Zn7Cd3Cl16 (No. 6), temperature: 420, phases: crystal by r²SCAN+rVV10 -> DFT-MD volume of the crystalline solid at 420 K 24.98 A^3/atom